First-principles data

Within r²SCAN, monoclinic Mg₄Ti₁₅ReN₂₀ (P2/m, monoclinic) is found to have a volume of 9.5 Å³ per atom.